First-principles data

[r2SCAN on PBEsol geometries] Ni2Si (Pnma), randomly placed Ni vacancies, 6.2 per 100 lattice sites, or 9% of the Ni sites: approximate relative contribution of silicon to the PDOS at E_F = 8 %, approximate relative contribution of nickel to the PDOS at E_F = 92 %
[r2SCAN+rVV10] bare C54-TiSi2(001), reaction Hacac → C5H7O2* + H* (by C-H scission, with further changes of bonds; Hacac = acetylacetone (enol)), 1.57 nm² cell (remark: this method missed its lab check on barriers; the slab has a lower form): surface reaction barrier starting from the adsorbed state = 1.50 eV, E_TS relative to the separated reactants = -0.95 eV
[r2SCAN+rVV10] clean (110) facet of W, reaction Ru(EtCp)2 → C14H17Ru* + H* (by C-H scission; Ru(EtCp)2 = bis(ethylcyclopentadienyl)ruthenium) at a full inhibitor layer of butanal (bound by butanal → C4H7O* + ½ H2; 4.0 per nm²), in-plane cell area 1.48 nm²: net Bader charge of the reacting W atom at the TS = 0.27 e, net Bader charge of the reacting C atom at the TS = -0.27 e, net Bader charge of the reacting H atom at the TS = -0.17 e
[LC-ωPBE-D3(BJ)/SMD//B3LYP-D4] aqueous In(OH)2(H2O)-OIn(OH)2(H2O) + F⁻ reaction (In–O cleavage, In2O3 cluster model), microsolvated by 3 extra waters, 1 mol/L etchant, metal binds the entering ligand first (remark: this method missed its lab check; includes the metal's uptake of water; the metal may hold too few waters; forms with a further bridge, which can be much lower, were left out): ΔG of the reactant complex vs. separated reactants (25 °C) = -9.5 kJ/mol, Gibbs free energy of the first transition state (In-F bond formation) relative to the separated reactants at 25 °C = 16.7 kJ/mol, Gibbs free energy of the intermediate (bond intact, new non-water ligand on the metal) relative to the separated reactants at 25 °C = -24.2 kJ/mol, Gibbs free energy of TS2 (In–O bond cleavage) relative to the separated reactants at 25 °C = 5.5 kJ/mol, product-complex free energy at 25 °C, referenced to the free reactants = -7.1 kJ/mol
[PBE0-D3(BJ)//ωB97X-D3(BJ)] gas-phase DEA reaction e⁻ + N2F4 → NF2⁻ + NF2, parent molecule: tetrafluorohydrazine (remark: not checked against measurements): thermochemical reaction threshold ΔE(0 K) = -0.21 eV
[r2SCAN+rVV10] antipolar orthorhombic (Pbca) ZrO2 with Mg on 3.12% of the cation sites and compensating vacancies on 1.56% of the O sites, clamped to the polar phase's (001) plane at -3% biaxial strain, in its own lowest orientation, one quasi-random Zr31MgO63 cell (remark: not checked against measurements): energy referenced to the polar Pca21 film = -82.8 meV per formula unit
[r2SCAN on r2SCAN+rVV10 geometries] bare monoclinic-phase HfO2 (-111) substrate, C atom (bonded to 3 H and C) of intact adsorbed EtOH, surface coverage 0.76 nm⁻²: ground-state partial charge on C from Bader analysis = 0.04 e, final-state Bader charge of C, including the core-hole charge = -1.08 e, increase in the adsorbate's Bader electron population with the core hole (an overestimate of the charge transfer) = 0.10
[transition-state theory on optB88-vdW//r2SCAN+rVV10] clean (0001) facet of Ru, MoOF4 adsorbed, surface cell area 1.01 nm², p = 10 Pa (remark: not checked against measurements; the adsorbed molecule has a nearly broken bond): lg θ_eq for molecular adsorption at 250 °C, with no reactions considered = 0.0
[CCSD(T)//PBE0-D3(BJ)] gas-phase reaction TiF(OMe)3 → TiF(OMe)2 + OMe (remark: not checked against measurements): bond dissociation enthalpy at 298 K = 403.7 kJ/mol
[transition-state theory on ωB97M-V//r2SCAN+rVV10] O-bound bis(tert-butylimido)(dimethylamido)molybdenum fragment from the reaction of Mo(NtBu)2(NMe2)2 with surface O-H (byproduct HNMe2) on amorphous SiO2 having 4.1 OH per nm², reaction Mo(NtBu)2(NMe2)* + H2 → MoH(NtBu)2* + HNMe2, surface cell area 1.45 nm², p = 10 Pa (remark: not checked against measurements; one patch of a glass that a learned potential made; the slab has a lower form): log10 of the net rate per site in s⁻¹ at 150 °C, ignoring competing reactions = -12.9, log10 of the net rate per site in s⁻¹ at 250 °C, ignoring competing reactions = -9.9, log10 of the net rate per site in s⁻¹ at 350 °C, ignoring competing reactions = -7.9, log10 of the net rate per site in s⁻¹ at 450 °C, ignoring competing reactions = -6.4
[DD-r2SCAN + one-dimensional multiphonon theory with HSE06 coupling] 4H-SiC, native Si interstitial, spin magnetic moments of 1 and 0 μB in charge states +1 and 0, respectively (remark: a lower state was found; one charge is never the lowest (negative U); from an extrapolated curve; other routes probably dominate; such values missed their lab check badly, and real capture can be far faster): direct MPE hole capture cross section at 300 K (initial charge 0) = 5.4e-24 cm²
[ωB97M-V//ωB97X-D3(BJ)] the gas-phase dissociative electron attachment e⁻ + GeMeCl2 → GeMeCl⁻ + Cl (remark: not checked against measurements): thermochemical reaction threshold ΔE(0 K) = 1.60 eV
[r2SCAN+rVV10] single Ar atom on free-standing nanoporous graphene (one hexagon of six C atoms removed, 6 pore-edge atoms substituted by O), at the saddle point for passage through the sheet: harmonic frequency of the adsorbate's highest mode (frozen substrate) = 179 cm^-1, 2nd highest harmonic vibrational frequency of the guest (sheet fixed) = 165 cm^-1
[DFT (PBEsol)] TiO2:Ga (anatase, 3 Ga_Ti and 1 Ga_int in 16 formula units), energetically most favorable arrangement found, stress-free cell (P1), referred to ideal anatase axes with a ≤ b, mechanically clamped single-domain response at 0 K (remark: the same calculation in r2SCAN+rVV10 missed its lab check; the cell is polar, so this may be a frozen ferroelectric's response): average static dielectric constant = 46.6, zero-frequency relative permittivity along a = 52.3, zero-frequency dielectric constant for E ∥ b = 60.1, c-axis static dielectric constant = 27.3
[r2SCAN+rVV10] bare Mo(110), full inhibitor layer of pyrrole (bound by pyrrole → C4H4N* + ½ H2), 1.54 nm² cell, 4.6 molecules per nm² (remark: the full layer is unfavourable at 200 °C and 100 Pa): Φ = 3.50 eV
[rev-vdW-DF2] SiF2N(CH3)2(a) → N(CH3)2(a) + SiF2(a) at the Si-terminated WSi2(112) surface, tetragonal polymorph: N-Si bond length in the transition state (breaking bond) = 2.54 Å, imaginary frequency of the transition state (magnitude, rigid slab) = 76 cm^-1, transition-state net Bader charge of the adsorbate = -0.67 e, zero-point vibrational energy correction to the forward reaction barrier = -0.04 eV
[hybrid DFT (HSE06)] Ti on W's site beside a vacancy of Se in free-standing monolayer 2H-WSe2 (remark: such sites, shapes and spins missed their lab check): minimum Ti–Se distance for defect charge +1 = 2.46 Å, Bader charge of Ti for the defect in charge state +1 = 1.58 e, minimum Ti–Se distance for defect charge 0 = 2.48 Å, Bader charge of Ti for the defect in charge state 0 = 1.56 e, M_tot (spin only, q = -1) = 1 μ_B, minimum Ti–Se distance for defect charge -1 = 2.49 Å
[r2SCAN + Boltzmann transport] CaCu5-type Cu5Sr (remark: this method missed its lab check): phonon-limited electrical resistivity along a at 373 K = 17.3 uOhm cm, phonon-limited electrical resistivity along c at 373 K = 8.74 uOhm cm, direction-averaged phonon-limited resistivity at 373 K = 13.0 uOhm cm
[RPBE//rev-vdW-DF2] reaction CHC* → CH* + C* on Co/Si-terminated CoSi(100) precovered with 12.8 Si per nm², slab cell with a surface area of 1.17 nm² (remark: not checked against measurements; the surface itself rearranges; the products may have a lower form, or attract): reaction energy with each species adsorbed separately = 0.32 eV
[rev-vdW-DF2 on r2SCAN+rVV10 geometries] hydrogenated amorphous silicon-carbon alloy (a-SiC:H) with 42 at.% H (model composition Si40C44H60), reaction Si-CH3 + HCl → Si-Cl + CH4 of one molecule with one Si-CH3 bond, at one 1.89 Å bond picked as typical, with the attacked Si bonded to 3 C and 1 Si, and the leaving C to 3 H and 1 Si at angles of 107°, 107° and 119° to the bond (remark: barely checked against measurements; the glass is a bond-switching model; probably about 0.2 eV too low, to judge by coupled cluster on molecules; the highest of 2 saddles): E(TS) − E(free molecule) − E(empty glass) = 1.49 eV, activation barrier ΔE‡ referenced to the molecule's most stable precursor state at the bond = 2.02 eV
[DFT-LDA] polar orthorhombic (Pca21) ZrO2 with Ge on 6.25% of the cation sites, clamped to the polar phase's (111) plane at 0% biaxial strain, in its own lowest orientation, one quasi-random Zr30Ge2O64 cell (remark: not checked against measurements): energy referenced to the polar Pca21 film = 0.0 meV per formula unit
[rev-vdW-DF2] S-site F in free-standing 1T-PtS2 single layer (remark: not checked against measurements): formation energy of the neutral defect, referenced to F2 gas and α-S = -0.66 eV
[RPBE ΔSCF on r2SCAN+rVV10 geometries] Ir(111), with a quarter layer of O in fcc hollows (2×2), surface Ir atom (bonded to 9 Ir, and to C of the adsorbate; 1.1 Å below the adsorbate-free surface's top heavy atom) beside reacted CF (split into CO (with O from the slab, on Ir) and F (on Ir)), coverage 0.98 per nm² (remark: its lab check passed, but had no case like this; other products may be lower): iridium 4f7/2 electron binding energy below the Fermi level after calibration against a single experimental peak = 60.89 eV, ΔBE(Ir 4f7/2) vs. the substrate peak = 0.08 eV
[ωB97M-V//ωB97X-D3(BJ)] gas-phase reaction InF3 + HI → InF2I + HF: Δ_rH(298 K) = -92.7 kJ/mol, free enthalpy of reaction Δ_rG at 100 °C and 1 bar = -93.5 kJ/mol, free enthalpy of reaction Δ_rG at 200 °C and 1 bar = -93.6 kJ/mol, free enthalpy of reaction Δ_rG at 300 °C and 1 bar = -93.7 kJ/mol, free enthalpy of reaction Δ_rG at 400 °C and 1 bar = -93.7 kJ/mol